* AlB4N5 (R3m): PBEsol+D4 calculated VBM–CBM gap 2.57 eV